Computed values

We ran HSE06 on Sc2B3N5 [I-4m2] and found that its computed band gap is 1.17 eV.

We ran HSEsol on Au₃Sb₂ [Ibam, orthorhombic] and found that its density of states within about 0.2 eV of the Fermi level is 0.341 states/eV per atom.